Compound; System; Theory; Remark; Shortest bond from adsorbate F to surface W [Å]; Shortest bond from adsorbate C to surface W [Å]; Largest change in C-F bond length on adsorption [Å]
CF₂ on W(110) with one threefold-hollow O per two surface W atoms in a (2×1) arrangement; coverage 0.88 per nm², intact; r2SCAN+rVV10; at best metastable, as a reacted form is lower in r2SCAN+rVV10; 2.32; 2.10; 0.182